DFT results

When YPt2Cu (P4/mmm) is calculated with r2SCAN meta-GGA, the lattice constant a is 4.124 Å and the lattice constant c is 3.925 Å.